Calculated properties

We ran r²SCAN+rVV10 on the ligand transfer Cl* + H(Me2amd) → Me2amd* + HCl (Me2amd = N,N'-dimethylacetamidinate), which hands Me2amd to a top Hf atom (originally bonded to 4 O and 3 Cl) on chlorinated monoclinic HfO2(-111) surface at a Cl coverage of 9.2 nm⁻² (periodic surface cell, 1.31 nm² in area) (remark: a far lower form of the product probably exists; a surface atom is also pulled from its site; includes the strain of a crowded layer; the product has a lower form) and found that its bond length of the newly formed N–Hf bond in the product state is 2.16 angstrom.